Computed values

Q: What does rev-vdW-DF2 give for the reaction MoCp(CO)2(NO)* → MoCp(CO)(NO)* + CO* on Mo(321) precovered with 10.8 O per nm² (simulation cell of 1.67 nm² in the surface plane)?
A: The Mo-C distance in the transition state (breaking bond) is 2.79 Å, the magnitude of the transition state's imaginary frequency (rigid slab) is 234 cm-1, the net Bader charge on the adsorbate in the transition state is -2.46 e and the zero-point correction to the forward barrier is 0.00 eV.